Computed values

## clean Cu(111), reaction 2 C6H5S* → (C6H5S)2 at a full inhibitor layer of benzenethiol (bound by PhSH → C6H5S* + ½ H2; 5.4 per nm²), surface cell area 1.48 nm²
rev-vdW-DF2//r²SCAN+rVV10 results
remark: r2SCAN+rVV10 missed its lab check on layers' densities and losses
ΔE$_{rxn}$ (separated products): 1.85 eV

## gas-phase DEA channel CoF(CO)$_{2}$ + e⁻ → CoF(CO)⁻ + CO
B2GP-PLYP-D3(BJ)//ωB97X-D3(BJ) results
remark: not checked against measurements; spin-contaminated
thermochemical threshold at 0 K: -0.25 eV

## α-cristobalite SiO2(101) with 4.9 single silanols per nm², reaction O-H* + Mo(NMe2)4 → O-Mo(NMe2)3* + HNMe2 (first ligand exchange), 1.63 nm² cell
r²SCAN+rVV10 results
remark: a structure isn't fully relaxed
length of the newly formed Mo-O bond in the product: 2.03 Å

## monoclinic ZrO$_{2}$($\bar{1}$11), hydroxylated (4.5 bridging OH per nm²), acetic acid adsorbed, A = 1.33 nm², P = 10 Pa
transition-state theory on ωB97M-V//r²SCAN+rVV10 results
remark: not checked against measurements; includes a rearrangement of the surface
log10 of the equilibrium fractional coverage of the molecular (non-dissociated) precursor state at 250 °C, ignoring its reactions: 0.0